| Crystal | Space group | Case | Theory | Remark | Result |
|---|---|---|---|---|---|
| InSc2N3 | P-3m1, No. 164 | ε_biax = -0.8% in the (0001) plane | PBE | - | lattice strain Δd/d0 of the (0001) planes 0.396 % |
| CoAuTe4 | P21/c, No. 14 | - | PBE | doubtful: it includes the strain energy of another functional's geometry | ΔHf -0.09 eV per atom |
| ordered LiI0.5Br0.5 | P4/mmm, No. 123 | - | PET-OMat-S (machine-learned potential) | without LO-TO splitting | maximum zone-center phonon frequency (no LO-TO splitting) 242 cm-1 |
| antifluorite Mg2Ge | Fm-3m | - | AM05 | without LO-TO splitting | maximum zone-center phonon frequency (no LO-TO splitting) 268 cm-1 |
| Hf3MoN4 | Pmn21, No. 31 | +0.8% strain applied along the [001] axis | LDA | - | cell parameter a 5.688 Å; b 5.955 Å; c 5.197 Å; ρ_calc 12.97 g/cm³; average nearest-neighbour interatomic distance 2.210 Å; shortest Mo–neighbor distance in the first coordination shell 2.199 Å |
| Ga3AlP3As | Amm2, No. 38 | -2.4% strain applied along the [100] axis | GFN1-xTB (tight binding) | - | V/N 22.1 Å³ per atom |
| VCo2NiSi2 | P21/m | - | PBEsol | - | shortest Co–neighbor distance in the first coordination shell 2.207 Å; maximum distance from Co to its first-shell neighbors 2.753 Å |
| SbGa2P2As | Imm2, No. 44 | ε_biax = -2% in the (100) plane | PBE | - | cell parameter a 3.960 Å; b 13.83 Å; c 5.065 Å; ρ_calc 4.767 g/cm³; average nearest-neighbour interatomic distance 2.437 Å; shortest P–neighbor distance in the first coordination shell 2.333 Å |
| ordered PtGe0.25Si0.75 | Pm, No. 6 | +1.6% strain along the [010] axis, no transverse cell relaxation | WC | - | electronic DOS in a window of about ±0.2 eV centered on the Fermi energy 0.250 states/eV per atom |
| tetragonal SrC2 | I4/mmm | +1% uniaxial strain along [001] | PET-OMat-S (machine-learned potential) | - | lowest Γ-point phonon frequency excluding acoustic modes (imaginary reported as negative) 174.8 cm-1 |
| BaIn2 | P4/nmm, No. 129 | -3% strain applied along the [110] axis | PBEsol | - | calculated energy gap 0.00 eV |
| GaSe | - | isolated sheet, in the GaTe lattice | HSE03 | - | CBM depth below vacuum 5.14 eV |